First-principles data

HSE run on low quartz (SiO2), As substitutional on Si adjacent to an O monovacancy, net spin moment: 1 μB for charge 0, 0 μB for charge -1 (remark: such values missed their lab check) finished: 0 K emission peak width (FWHM) for capture of a CBM electron by the 0 charge state = 0.61 eV, full width at half maximum of the emission band at 0 K for hole capture at charge -1 = 0.60 eV
DD-r2SCAN run on ferroelectric orthorhombic HfO2, Hf monovacancy, net spin moment: 1 μB for charge -1, 0 μB for charge -2 (remark: such values missed their lab check) finished: 0 K emission peak width (FWHM) for capture of a CBM electron by the -1 charge state = 0.62 eV, full width at half maximum of the emission band at 0 K for hole capture at charge -2 = 0.54 eV
HSE run on β-Si3N4 (P6_3/m), N on the Si site, net spin moment: 1 μB for charge -4, 0 μB for charge -5 (remark: one charge is never the lowest (negative U); the same atoms are lower as another defect; an unsure charge correction; such values missed their lab check) finished: full width at half maximum of the emission band at 0 K for hole capture at charge -5 = 0.44 eV
HSE run on wurtzite GaN (P63mc), interstitial W, net spin 1 μB at charge +5 and 0 μB at charge +4 (remark: an unsure charge correction; such values missed their lab check) finished: 0 K emission peak width (FWHM) for capture of a CBM electron by the +5 charge state = 0.42 eV
HISS run on 4H-SiC (P6_3mc), C monovacancy, at the k site of C, total magnetic moment 1 μ_B for q = -1 and 0 μ_B for q = -2 (remark: one charge is never the lowest (negative U); this level is far from its measurements; such values missed their lab check) finished: full width at half maximum of the emission band at 0 K for hole capture at charge -2 = 0.37 eV
HISS run on Si-I, Cu in an interstitial position, net spin moment: 0 μB for charge +1, 1 μB for charge 0 (remark: depends on the cell's size; such values missed their lab check) finished: 0 K emission peak width (FWHM) for capture of a CBM electron by the +1 charge state = 0.04 eV, full width at half maximum of the emission band at 0 K for hole capture at charge 0 = 0.04 eV
HISS run on zinc-blende SiGe, S substitutional on Si, ordered alloy, total magnetic moment 0 μB for q = +2 and 1 μB for q = +1 (remark: such values missed their lab check) finished: 0 K emission peak width (FWHM) for capture of a CBM electron by the +2 charge state = 0.07 eV, full width at half maximum of the emission band at 0 K for hole capture at charge +1 = 0.07 eV
r²SCAN run on β-Ga2O3, native Ga interstitial, net spin moment: 1 μB for charge +2, 0 μB for charge +1 (remark: one charge is never the lowest (negative U); the host also self-traps holes; such values missed their lab check) finished: full width at half maximum of the emission band at 0 K for hole capture at charge +1 = 0.55 eV